{"compound": "NiPtF2", "space_group": "R-3m", "method": "r2SCAN meta-GGA", "formation energy [eV atom⁻¹]": -1.2}